Calculated properties

Q: What does PET-MAD-S 1.6 (machine-learned potential) give for L12 NbIr3 (+2% uniaxial strain along [110])?
A: The lowest optical-branch frequency at the BZ center (negative for an imaginary mode) is 112.9 cm-1.

Q: What does DFT-r2SCAN give for CsYIn2I5Br (P1)?
A: The average volume per atom is 48.6 Å³ per atom.

Task: estimate the DFT-PBEsol result for Mg6In2N (P4/mmm) (remark: without LO-TO splitting).
Answer: highest-frequency Γ mode without LO–TO splitting 474 cm-1

Q: What does SOGGA give for MgBe2ZnS4 (P-42m) (+1% biaxial strain in the (001) plane)?
A: The calculated lowest direct bandgap is 2.992 eV.